Calculated properties

## bare MgO (100) substrate, Cl atom (bonded to Ta, and to Mg of the surface; one of 4 alike) of intact adsorbed TaCl5, coverage = 0.71/nm2
r2SCAN+rVV10 results
remark: a bond of the surface opens
bonded Cl–Ta distance: 2.39 angstrom
Cl–Mg(surf) bond length: 2.60 angstrom
vertical position with respect to the top non-H surface atom prior to adsorption: 2.7 angstrom

## HCOOH on fluorinated cubic bixbyite In$_2$O$_3$(111) with F_br at 3.4 nm⁻², undissociated, 0.56 molecules/nm²
r2SCAN+rVV10 results
remark: at best metastable, as a reacted form is lower in r2SCAN+rVV10; a bond of the surface opens
deformation energy of the substrate: 0.34 eV
molecular deformation energy on adsorption: 0.24 eV
interaction energy of the strained adsorbate and surface in the distortion/interaction analysis: -1.94 eV
nonlocal dispersion contribution to the adsorption energy: -0.19 eV
adsorption ΔZPE: 0.04 eV
highest harmonic wavenumber of the adsorbate: 3066 cm-1

## Ge$_4$Se$_3$S (space group P$\bar{1}$), Bi$_{Se}$, ordered alloy, Wyckoff position 2i, coordinated by 3 Ge at an average distance of 2.57 Å
DD-RSH-CAM results
remark: spin-orbit coupling matters here, and is left out; may be too deep; a charge may not be stable; this method missed its lab check
(0/-) thermodynamic transition level above the valence band edge: 0.49 eV
(0/-) thermodynamic transition level below the conduction band edge: 0.93 eV

## 4H-SiC, B$_{C}$–Cl$_{C}$ pair, 4H polytype, charge +1, spin 1/2, on the hexagonal site of C and the quasi-cubic site of C, about Cs symmetry, nucleus: Cl with 4 Si at 2.24 to 2.49 Å, part of the defect, 2.49 Å from the atom with the most spin
PBEsol on HSE06 geometries results
remark: the isotropic part lacks core polarization; in a test radical the isotropic part was over 25% off the all-electron value
isotropic hyperfine parameter A$_{iso}$ of chlorine-35: 59.9 MHz
b(³⁵Cl) (with A∥ = a + 2b): 1.09 MHz

## aminated (001) surface of monoclinic HfO$_2$ with 3.8 bridging NH$_2$ and 3.8 bridging OH groups per nm², surface Hf atom (bonded to 5 O, and to O of the adsorbate; 1.4 Å below the adsorbate-free surface's top heavy atom) beside reacted W(CO)6 (turned into C6H2NO6W (with NH2 from the slab, on Hf)), coverage = 0.95/nm2
r2SCAN ΔSCF on r2SCAN+rVV10 geometries results
remark: its lab check passed, but had no case like this; the surface is metastable, as it has a lower form; its calibration, in a metal, may not carry over; other products may be lower; less sure for a transition metal in a compound
E$_B$(Hf 4f7/2) (adsorbate-free surface E$_{vac}$ = 0, calibrated to one experimental line): 20.73 eV

## tetragonal SrTiO$_3$, Ni$_{Ti}$, charge -2, spin 1, about C4h symmetry, nucleus: Ni with 6 O at 2.04 Å, part of the defect and with the most spin
DD-PBE0 on HSE06 geometries results
remark: not checked against measurements; some of the distortion may be the host's own
⁶¹Ni quadrupole coupling constant: -0.01 MHz

## wurtzite AlN (space group P63mc), Tc on Al's site, charge -2, spin 2, about Cs symmetry, nucleus: Tc with 4 N at 2.13 to 2.28 Å, part of the defect and with the most spin
HSE results
spin density integrated over the atom's Voronoi cell: 2.931 electrons
spin-up minus spin-down s occupation in the atom's PAW sphere: 0.019 electrons
p-orbital spin population in the atom's PAW sphere: 0.055 electrons
atomic d spin population ρ$_d$ (PAW sphere): 2.352 electrons
f-orbital spin population in the atom's PAW sphere: 0.001 electrons

## elementary step Al(CH$_3$)$_2$Cl* → Al(CH$_3$)$_2$* + Cl* on the Al termination of RuAl(100) at 16.7 nm⁻² O precoverage, 1.07 nm² surface supercell
optB88-vdW//rev-vdW-DF2 results
remark: the same calculation in rev-vdW-DF2 missed its lab check on clean surfaces' barriers; the layer has a lower arrangement that the search missed; the surface itself rearranges; counts from the reactant's rearranged layer; it binds differently on the clean surface
ΔE$_a$,app (covered − clean), with gas-phase reference states: -1.30 eV

## gas-phase dissociation NbCl4(NHtBu)⁻ → NbCl4 + NHtBu⁻
ωB97M-V//ωB97X-D3(BJ) results
remark: not checked against measurements
0 K dissociation energy: 4.80 eV

## B-doped silica glass with B/Si = 4/15 (simulated as Si$_{30}$B$_8$O$_{72}$), one H2O molecule, at one cell's bottleneck, in a ring of 6 Si, 4 B and 10 O atoms, centred 1.55 Å from the nearest atom of the undisturbed glass, closest contact H to O 1.86 Å, at the transition state
r2SCAN+rVV10 results
remark: the glass is a bond-switching model; a lower path may be missing
sum of the net Bader charges of the molecule's atoms: 0.00 e
length of the molecule's longest bond: 0.972 angstrom
maximum host-atom displacement: 1.07 angstrom
distortion energy of the glass matrix: 0.50 eV

## SiOₓ glass (x = 1.5, simulated as Si$_{44}$O$_{66}$), reaction Si-Si + H2 → Si-H + H-Si of one molecule with one Si-Si bond, one 2.36 Å Si–Si bond selected for low transition-state and low product energies, attacked Si with 2 O and 2 Si neighbours, leaving Si with 2 O and 2 Si neighbours at 100°, 101° and 108° to the bond
rev-vdW-DF2 on r2SCAN+rVV10 geometries results
remark: barely checked against measurements; the glass is a bond-switching model; other bonds change too; probably about 0.2 eV too low, to judge by coupled cluster on molecules; the highest of 2 saddles
ΔE‡ (relative to the separated gas molecule and glass): 1.79 eV
activation energy E$_a$ from the lowest-energy pre-reaction state at the bond: 1.41 eV

## regular Si atom (as a self-trapping site) near the interface of HfO2/SiO2 on Si0.75Ge0.25(001) strained to Si, 2.4 Å into the amorphous SiO2 from interface 4, the lower (001) face of Si0.75Ge0.25 against SiO2, at a site bonded to 4 O
HISS results
remark: one site in one model; shallow levels aren't counted
q (E$_{VBM}$ ≤ E$_F$ ≤ E$_{CBM}$, Si$_{0.75}$Ge$_{0.25}$): 0.00 e

## ZnS (space group F-43m), in tension along [100], other stresses relaxed
r²SCAN results
lateral strain in the [010] direction at 15% elongation: -4.7 %
lateral strain in the [010] direction at 17.5% elongation: -5.2 %
lateral strain in the [010] direction at 20% elongation: -5.7 %
lateral strain in the [010] direction at 22.5% elongation: -6.2 %
lateral strain in the [010] direction at 25% elongation: -6.6 %
lateral strain in the [010] direction at 27.5% elongation: -6.9 %

## rupture of the Si–N linkage of SiF$_3$–NHSi(NH$_2$)$_3$ (a molecular model of silicon nitride) on reaction with the F⁻ ion in water, microsolvated by 3 extra waters, 1 mol/L etchant, associative route
ωB97M-V/SMD//B3LYP-D4 results
remark: this method missed its lab check
IM3 adduct electronic energy (vs. free reactants): -91.5 kJ/mol
electronic energy ΔE of transition state 4 (H transfer) with respect to the free reactants: -61.7 kJ/mol
electronic energy change from the separate reactants to the fourth intermediate (adduct): -142.5 kJ/mol
electronic energy ΔE of transition state 5 (Si–N scission) with respect to the free reactants: -114.1 kJ/mol
E$_{el}$(product complex) − E$_{el}$(separated reactants): -129.2 kJ/mol

## clean monoclinic ZrO$_2$($\bar{1}$11), ordered monolayer of the carboxylic acid C12H24O3 (R-COOH → RCOO* + H*, R = 11-hydroxyundecyl, H* on a surface anion)
r2SCAN+rVV10 on rev-vdW-DF2 geometries results
remark: not checked against measurements; a small difference, which magnifies errors
differential reaction energy per molecule from 2.25 to 4.51 molecules/nm² (negative = favorable): -2.8 eV

## perovskite SrZrO$_3$/BaZrO$_3$ (111) superlattice, repeated bilayers of 3 and 1 cation planes, free of stress, P21 symmetry, pseudocubic axes a, b, c from shortest to longest
r2SCAN+rVV10 results
remark: not checked against measurements; the cell is polar, so this may be a frozen ferroelectric's response
ionic polarization P$_{ion}$ (nominal charges): 1.3 μC/cm2